Computed values

CH<sub>3</sub>OH* → CH<sub>2</sub>OH* + H* on Ir(211) at a MeCp precoverage of 1.6 nm⁻², simulation cell of 1.82 nm² in the surface plane; RPBE//rev-vdW-DF2 (remark: any barrier to entering the layer is left out); E<sub>TS</sub> − E(gas-phase reactant) 0.58 eV
dissociation of adsorbed Mo(CH<sub>2</sub>CHCH<sub>2</sub>)<sub>4</sub> into adsorbed Mo(CH<sub>2</sub>CHCH<sub>2</sub>)<sub>3</sub>(CH<sub>2</sub>CHCH) and H on CO-precovered Mo(110) (9.1 CO per nm²), simulation cell of 1.75 nm² in the surface plane; r2SCAN+rVV10//rev-vdW-DF2 (remark: the same calculation in rev-vdW-DF2 missed its lab check on clean surfaces' barriers; a lower path may have been missed); E<sub>TS</sub> − E(gas-phase reactant) -0.80 eV
the reaction Cu(hfac)2* → Cu(hfac)* + hfac* on Al-terminated θ-CuAl2(001) precovered with 21.9 Cu per nm², 1.83 nm² cell, hfac: hexafluoroacetylacetonate; optB88-vdW//rev-vdW-DF2 (remark: the same calculation in rev-vdW-DF2 missed its lab check on clean surfaces' barriers; the surface itself rearranges; counts from the reactant's rearranged layer; the layer is metastable; only an estimate, as no saddle converged); E<sub>TS</sub> − E(gas-phase reactant) -2.96 eV
reaction PtCl2(CO)2* → PtCl2(CO)* + CO* on Si-terminated PtSi(011) (axes b < a < c) precovered with 17.7 Pt per nm², simulation cell of 1.58 nm² in the surface plane; rev-vdW-DF2 (remark: this method missed its lab check on clean surfaces' barriers; the surface itself rearranges); E<sub>TS</sub> − E(gas-phase reactant) -2.69 eV
(CH<sub>3</sub>)<sub>3</sub>CNH<sub>2</sub>(ads) → CH<sub>3</sub>C(CH<sub>2</sub>)(CH<sub>3</sub>)NH<sub>2</sub>(ads) + H(ads) on Ru(0001) with 0.6 nm⁻² of preadsorbed para-cymene, 1.59 nm² cell, cymene: p-cymene; rev-vdW-DF2 (remark: this method missed its lab check on clean surfaces' barriers; any barrier to entering the layer is left out); E<sub>TS</sub> − E(gas-phase reactant) -0.60 eV
the reaction AlH(CH3)2* → AlH(CH3)* + CH3* on Al-terminated RuAl(100) precovered with 13.0 F per nm², 1.07 nm² cell; r2SCAN+rVV10//rev-vdW-DF2 (remark: the same calculation in rev-vdW-DF2 missed its lab check on clean surfaces' barriers; the barrier may be too high, as the path starts above the reactants' lowest state; the saddle has no imaginary mode on a rigid slab; the surface itself rearranges; the layer rearranges into a higher form than its reference, and a lower one may exist; any barrier to entering the layer is left out; the saddle is mainly another motion than the bond's breaking); E<sub>TS</sub> − E(gas-phase reactant) -0.85 eV
*SiCl<sub>4</sub> → *SiCl<sub>3</sub> + *Cl over Rh(100); RPBE//rev-vdW-DF2 (remark: the saddle is mainly another motion than the bond's breaking; further bonds break past the saddle); E<sub>TS</sub> − E(gas-phase reactant) 0.85 eV
the reaction SiH2Cl2* → SiHCl2* + H* on Si-terminated tetragonal WSi2(112) precovered with 14.5 F per nm², 1.24 nm² cell; r2SCAN+rVV10//rev-vdW-DF2 (remark: the same calculation in rev-vdW-DF2 missed its lab check on clean surfaces' barriers; the layer has a lower arrangement that the search missed; the surface itself rearranges; counts from the reactant's rearranged layer; may include a further rebuilding of the surface); E<sub>TS</sub> − E(gas-phase reactant) 0.63 eV; transition-state energy relative to that on the clean surface, both referenced to the gas phase 0.72 eV
dissociation of adsorbed Al(CH<sub>3</sub>)<sub>2</sub>Cl into adsorbed Al(CH<sub>3</sub>)Cl and CH<sub>3</sub> on the Al/Ir-terminated IrAl(110) surface bearing 2.9 PF<sub>3</sub> per nm², simulation cell of 1.02 nm² in the surface plane; r2SCAN+rVV10//rev-vdW-DF2 (remark: the same calculation in rev-vdW-DF2 missed its lab check on clean surfaces' barriers; the saddle has no imaginary mode on a rigid slab); E<sub>TS</sub> − E(gas-phase reactant) -1.87 eV
Ni(CH<sub>2</sub>CHCH<sub>2</sub>)<sub>2</sub>(ads) → Ni(CH<sub>2</sub>CHCH<sub>2</sub>)(ads) + CH<sub>2</sub>CHCH<sub>2</sub>(ads) on NiSi(111) (Ni/Si termination, Ni precoverage 7.8 nm⁻²), simulation cell of 1.16 nm² in the surface plane; optB88-vdW//rev-vdW-DF2 (remark: the same calculation in rev-vdW-DF2 missed its lab check on clean surfaces' barriers; the barrier may be far too high, as the path may not begin at the reactant's lowest pose); E<sub>TS</sub> − E(gas-phase reactant) -3.39 eV
CoCl<sub>2</sub>* → CoCl* + Cl* elementary reaction on Si-terminated CoSi<sub>2</sub> ((111) facet) with an Cl precoverage of 9.0 per nm², simulation cell of 1.12 nm² in the surface plane; rev-vdW-DF2 (remark: this method missed its lab check on clean surfaces' barriers; the saddle has no imaginary mode on a rigid slab; the surface itself rearranges; the layer rearranges into a higher form than its reference, and a lower one may exist; may include a further rebuilding of the surface; any barrier to entering the layer is left out; the saddle is mainly another motion than the bond's breaking); E<sub>TS</sub> − E(gas-phase reactant) -0.39 eV
reaction Ti(N(CH3)2)3(Cp)* → Ti(N(CH3)2)3* + (Cp)* on Si-terminated C54-TiSi2(111) precovered with 8.8 Cl per nm², simulation cell of 1.82 nm² in the surface plane; RPBE//rev-vdW-DF2 (remark: the surface itself rearranges; counts from the reactant's rearranged layer; may include a further rebuilding of the surface; a lower path may have been missed); E<sub>TS</sub> − E(gas-phase reactant) 2.33 eV